First-principles data

Within r2SCAN, an NbOI2-type monolayer of TaOI2 (relaxed from a polar start) (remark: not checked against measurements; it has no polar well) is found to have a repeat distance along the metal-oxygen chains of 3.873 Å, a halogen-bridged-axis lattice constant of 7.481 Å, a thickness t between the top and bottom planes of atoms of 4.62 Å and a metal dimerization d_long − d_short across the halogen bridges of 1.331 Å.
ML NbOBr₂ (structure type: NbOI₂) (biaxially strained by -1%, initialized in a polar state and then relaxed) was studied in r2SCAN+rVV10 (remark: not checked against measurements), where its repeat distance along the metal-oxygen chains equals 3.830 Å, its halogen-bridged-axis lattice constant equals 6.929 Å, its thickness t between the top and bottom planes of atoms equals 4.22 Å, its metal dimerization d_long − d_short across the halogen bridges equals 0.972 Å, its in-plane component of the 2D polarization equals 83 pC/m and its effective charge from the dipole moment per metal atom divided by its polar displacement equals 10.2 e.